Simulation summary

formula; symmetry; theory; remark; energy relative to the P42/nmc structure [meV/atom]
ZrS2; I41/amd; PBEsol; -; -77.92
1T-ZrSe2; P-3m1; SCAN; doubtful: it includes the strain energy of another functional's geometry; -286.0